DFT-LDA run on Ga₂Al₃P₂As₃ [R3m, rhombohedral] finished: electron band mass = 0.12 m₀
DFT (PBE) run on LaLuO₂S [P3m1, trigonal] finished: electron band mass = 0.53 m₀